Simulation summary

gaseous Sn(hmds)(OH), name: (bis(trimethylsilyl)amido)(hydroxo)tin by G0W0@ωB97X-D3(BJ)//ωB97X-D3(BJ) => EB of occupied level 1 (numbered from the HOMO, degenerate levels grouped) 8.8 eV
a free-standing (100) film of 6 cation layers cut from α-PbO2-type (Pbcn) GeO2, indexed on a 4.3 × 5.3 × 4.8 Å cell, with 3 H2O taken up on each face per 25 Å² cell by r2SCAN+rVV10 (remark: not checked against measurements; some molecules are loosely bound and turn easily; sensitive to the arrangement of H) => average cation Bader charge in cation layer 1 (counted from the surface with the higher vacuum level) 2.58 e, average cation Bader charge in cation layer 2 (counted from the surface with the higher vacuum level) 2.59 e, average cation Bader charge in cation layer 3 (counted from the surface with the higher vacuum level) 2.59 e, average cation Bader charge in cation layer 4 (counted from the surface with the higher vacuum level) 2.59 e, average cation Bader charge in cation layer 5 (counted from the surface with the higher vacuum level) 2.59 e, average cation Bader charge in cation layer 6 (counted from the surface with the higher vacuum level) 2.58 e
t-phase Hf₀.₅Zr₀.₅O₂ (P42/nmc) with 12.5% Ga (cation-site basis) and 3.12% compensating O vacancies (O-site basis), clamped to the polar phase's (001) plane at +2% biaxial strain, in its own lowest orientation, one quasi-random Hf14Zr14Ga4O62 cell by r2SCAN+rVV10 (remark: this method missed its lab check; the polar phase is strongly distorted; the tetragonal cell is distorted, and is tetragonal only on average) => ΔE relative to the polar Pca2_1 film -12.1 meV per formula unit
V_N + 2H defect close to the Al₂O₃/GaN(0001) interface, 0.9 Å into the GaN from interface 2, the N face, (000-1), of GaN against Al2O3 by r²SCAN (remark: one site in one model; not checked against measurements) => binding energy (positive if bound) relative to 2 separate atoms of interstitial H 5.1 Å into the GaN (Fermi level at mid-gap of GaN) 2.16 eV, binding energy (positive if bound) relative to 2 separate atoms of interstitial H 5.1 Å into the GaN (Fermi level at the CBM of GaN) 3.13 eV
thermal ALD of TiN on N/Ti-terminated TiN(100) from Ti(CH3)2Cp2, then (CH3)3CNH2, doses: 10 Pa for 2 s then 100 Pa for 10 s, with 5 s purges by a mean-field microkinetic model on r2SCAN+rVV10//rev-vdW-DF2 (worse than guessing on published processes) (remark: this model missed its lab check; the model lacks some of a nitride's states, so a lack of growth may be false; the model has no sink for the precursor's carbon, so any that stays limits growth; no growth of TiN; that may be false, as this functional puts deposition too far uphill) => net per-cycle N growth at 100 °C 0.00 atoms/nm², net per-cycle Ti growth at 100 °C 0.00 atoms/nm²
wurtzite zinc oxide, complex of a substitutional Al impurity at the Zn site and a substitutional N impurity at the O site, in its lowest form at each charge by HSEsol (remark: the pair may not be bound; not checked against measurements) => E(+1/0) - E_VBM 0.55 eV, linear pressure coefficient of ε(+1/0) − E_VBM -15 meV/GPa, pressure derivative of the (+1/0) level depth below the conduction-band minimum 30 meV/GPa
InMe3 adsorbed on fluorinated anatase TiO2(001), with 4.7 terminal F per nm², coverage 0.78 per nm², intact by r2SCAN+rVV10 (remark: the real surface's reconstruction is left out; a bond of the surface opens) => net Bader charge of the adsorbate 0.37 e, adsorption-induced vacuum level shift -1.44 eV
Mo(110)-(2×1)-O surface (0.5 ML, threefold hollow sites), reaction InMe3 → InMe2* + Me* (dissociative adsorption), 1.12 nm² cell by r2SCAN+rVV10 => zero-point vibrational energy (ZPVE) correction to the adsorption energy of the reactant before it reacts 0.01 eV, ZPE contribution to the overall reaction energy, from the separated reactants to the product 0.07 eV
Ge(111), with one Cl on each top Ge atom, after adsorbing 0.8 O per nm², reaction H2O(g) → O(surface) + H2(g), 1.25 nm² cell by r2SCAN+rVV10 (remark: this method missed its lab check on metals; a rebuilt layer, which a real surface needn't reach) => average ΔE of reaction over the coverage range from zero to the present coverage 0.91 eV
amorphous InGaZnO4 with 6.9 OH per nm², Ru atom (in a molecule with no bond to the surface; bonded to 10 C) of intact adsorbed RuCp2, coverage 0.86 per nm² by PBEsol ΔSCF on r2SCAN+rVV10 geometries (remark: not checked against measurements; one small patch, and a learned potential made the glass; the surface is metastable, as it has a lower form; less sure for a transition metal in a compound) => core-level Ru 3d5/2 binding-energy shift (relative to Ru bonded to 10 C in gaseous RuCp2) -0.48 eV
4H-silicon carbide (P6₃mc, No. 186), complex of a substitutional B impurity at the C site and a substitutional Mg impurity at the Si site, on the quasi-cubic site of C and the quasi-cubic site of Si, net spin 2 μB at charge +1 and 1 μB at charge 0, in a metastable form at charge 0 by DD-r2SCAN (remark: one charge is never the lowest (negative U); such values missed their lab check) => ΔE_rel at q = +1, initial geometry q = 0 0.39 eV, SHR in charge state +1, from the geometry of charge state 0 6.9, effective vibrational energy ħΩ of the charge +1 state along the +1/0 configuration coordinate 49 meV, ΔE_rel at q = 0, initial geometry q = +1 0.36 eV, SHR in charge state 0, from the geometry of charge state +1 6.5, effective vibrational energy ħΩ of the charge 0 state along the +1/0 configuration coordinate 48 meV
hydrogen interstitial (H_i) in amorphous Ga-Sn oxide with Ga:Sn = 1:1, mean over sites, Fermi level at the conduction band minimum, against ½H2 by HSE06 (remark: a learned potential made the glass; not checked against measurements; some of its traps are shallow in r2SCAN, and may ionise in a larger cell) => formation energy at charge -1 0.05 eV
β-Ga2O3 (C2/m), N on O's site next to a vacancy of O, on the O site with 3 Ga neighbours at a mean 1.91 Å and the O site with 4 Ga neighbours at a mean 2.01 Å, net spin 1 μB at charge 0 and 0 μB at charge -1, in a metastable form at charge -1 by HISS (remark: one charge is never the lowest (negative U); this method missed its lab check) => acceptor ionization energy (0/−1) 4.11 eV, E_CBM - E(0/−1) 1.28 eV
O vacancy with added 2 H near the interface of amorphous Al2O3 on SnO(001), 2.7 Å into the SnO from interface 1 by HSE06+D3(BJ) (remark: one site in one model; the passivant doesn't stay bonded at the defect; this method missed its lab check) => isotropic hyperfine coupling constant A_iso of the 119Sn nucleus with the most spin density, charge state +3 177.6 MHz
amorphous In-Ga-Zn-O (In:Ga:Zn = 3:1:1), O atom (bonded to 4 In; 3.14 Å from the defect) at interstitial H (charge -1; as a hydroxyl; nearest metals In at 2.6 Å, Zn at 2.8 Å, In at 2.8 Å, In at 2.9 Å and In at 3.0 Å) by r²SCAN (remark: such values missed their lab check; a learned potential made the glass; it may ionize in a larger cell; metals trap two of the electrons, and in HSE06 such forms are almost never as stable as charge +1; includes a lasting rearrangement of the glass) => ¹⁷O quadrupole coupling C_Q (eQV_zz/h) 2.32 MHz, electric field gradient asymmetry parameter 0.37
triniobium aluminide (Nb₃Al) (Pm-3n, No. 223), freestanding 0.46-nm-thick (100)-oriented thin film, 3 atomic layers, both faces Al/Nb-terminated, 300 K, current along the more conductive in-plane <100> axis by r²SCAN (remark: not checked against measurements; magnetic here, unlike the bulk, perhaps spuriously; functionals differ widely on its moments) => width-normalized ballistic conductance 3.18 G₀/nm, ballistic electrical conductance divided by cross-section area 0.541 ×10¹⁵ S/m², ballistic conductance per unit area normalised by its bulk value 0.561, relative conductivity σ/σ_bulk (constant-τ approximation, same τ for both) 0.741, majority-spin fraction of the ballistic conductance 66 %